Within DFT (LDA), TiAg (P-6m2) (at 7.5 GPa) is found to have a theoretical band gap of 0.0 eV.